Simulation summary

* ScAuAg (P4/mmm), (110) facet, 5.0-Å-thick slab: DFT-r2SCAN surface formation energy 1.17 J/m2
* TaW₂Mo (Immm), (010) facet, 8.9-Å-thick slab: DFT-PBEsol surface formation energy 3.32 J/m2
* MgZn₂O₃ (P3̄m1), (112̄0) facet, 9.0-Å-thick slab: PET-OMat-S (machine-learned potential) surface formation energy 1.58 J/m2
* La3In2Ga (P-3m1), (10-10) surface, 9.4 Å film: PET-OMAD-S (machine-learned potential) surface formation energy 0.68 J/m2